zinc-blende GaAs (F-43m), Si on Ga's site next to interstitial H, charge +1, spin 1/2, about C3v symmetry, nucleus: As with 4 Ga at 2.43 to 2.46 Å, 3.66 Å from the atom with the most spin, mean of 3 alike | HSE (remark: this charge is never the stable one; the isotropic part lacks core polarization; in a test radical the isotropic part was over 25% off the all-electron value) | ⁷⁵As principal hyperfine coupling constant of smallest magnitude 36.8 MHz | ⁷⁵As hyperfine principal component A2 (ordered by magnitude) 38.4 MHz | largest-magnitude principal value of the ⁷⁵As hyperfine tensor 56.8 MHz